Computed values

When D03 Ta₃W is calculated with PBEsol + spin-orbit coupling, the superconducting energy gap is 0.35 meV, the relative spread of SC gap values is 28 %, the London length λL is 30 nm, the coherence length ξ is 250 nm, the Sommerfeld constant γ including the electron-phonon factor (1 + λ) is 15 mJ/(K² mol of formula units) and the Fermi-level density of states g(EF) summed over spin is 1.03 per eV per atom.
When orthorhombic palladium disulfide (space group Pbca) (at T = 600 K) is calculated with r2SCAN+rVV10, the cubic anharmonicity of the forces at classical thermal amplitudes as a percentage of the harmonic term is 21, the percentage of the inverse lifetime of heat-carrying phonons due to four-phonon collisions is 16 and the Wigner coherence term as a percentage of total κL is 1.
When strontium manganite (space group Pm3̄m) is calculated with r2SCAN+U, the square root of the per-axis mean-square displacement (MSD) of Sr at 298 K is 0.068 Å, the square root of the per-axis mean-square displacement (MSD) of Mn at 298 K is 0.050 Å and the square root of the per-axis mean-square displacement (MSD) of O at 298 K is 0.086 Å.
When Cu2HgSnS4 (space group Pmn21) (at 300 K) is calculated with DFT (r2SCAN), the phonon thermal conductivity in the a direction inside one 100 nm grain is 1.4 W/m·K, the b-axis lattice thermal conductivity of a single 100 nm grain is 0.93 W/m·K and the intragranular κ_lat along the c axis (grain size 100 nm) is 1.1 W/m·K.
When sodium yttrium pyrophosphate (space group P2₁) is calculated with DFT (r2SCAN), the rms displacement u_rms of P along [100] at T = 298 K is 0.080 Å, the rms displacement of P along the b axis at 298 K is 0.090 Å, the r.m.s. amplitude of thermal vibration of P along the c-axis at T = 298 K is 0.094 Å, the rms displacement u_rms of O along [100] at T = 298 K is 0.109 Å, the rms displacement of O along the b axis at 298 K is 0.128 Å and the r.m.s. amplitude of thermal vibration of O along the c-axis at T = 298 K is 0.124 Å.
When SrYSn₆ (space group P4/mmm) is calculated with PBEsol + spin-orbit coupling, the ħω_ph at 50% of cumulative ρ(77 K) is 7.9 meV.
When CuAlCr₄Se₈ (space group F4̄3m) is calculated with DFT (r2SCAN), the heat capacity per unit mass at constant volume and 298 K is 0.348 J/g·K.
We ran DFT (r2SCAN) on ordered BeTe₀.₇₅Se₀.₂₅ (space group P4̄m2) and found that its effective longitudinal optical phonon frequency is 61 meV.
When ZrTaN (space group P4/nmm) is calculated with PBEsol + spin-orbit coupling, the TCR at 300 K is 0.41 % per K, the 77 K resistivity is 2.5 uOhm cm, the resistivity of a 8 nm nanowire along the most favorable of the three axes at 300 K is 31 uOhm cm, the current-weighted average electron MFP ⟨ℓ⟩ at 300 K is 6.4 nm, the Drude relaxation time at 300 K is 8.9 fs and the electron thermal conductivity ke at 300 K (WF law) is 34 W/m·K.
When Ba₃GeO (space group I4/mcm) is calculated with r2SCAN+rVV10 (remark: has imaginary modes; without LO-TO splitting), the maximum zone-center phonon frequency (no LO-TO splitting) is 321 cm⁻¹.
We ran r2SCAN+U+rVV10 on CoAuF₆ (space group P1̄) (at T = 300 K) and found that its phonon thermal conductivity in the a direction inside one 100 nm grain is 3.0 W/m·K, its b-axis lattice thermal conductivity of a single 100 nm grain is 1.8 W/m·K and its intragranular κ_lat along the c axis (grain size 100 nm) is 3.5 W/m·K.
When electrons in C6H4BaN2O5 (space group P-1) is calculated with r2SCAN + spin-orbit coupling (remark: The electrons are so heavy that they may hop rather than move in bands, which the calculation assumes), the Seebeck coefficient α for a doping density of 1e+18/cm³ at 300 K is -713 μV K⁻¹, the Seebeck coefficient α for a doping density of 1e+19/cm³ at 300 K is -515 μV K⁻¹, the Seebeck coefficient α for a doping density of 1e+20/cm³ at 300 K is -317 μV K⁻¹ and the Seebeck coefficient α for a doping density of 1e+21/cm³ at 300 K is -124 μV K⁻¹.